DFT results

DFT (r2SCAN) run on B₅P₂As₂Sb [#44] finished: softest optical mode frequency at q = 0 (negative if unstable) = 115.8 cm⁻¹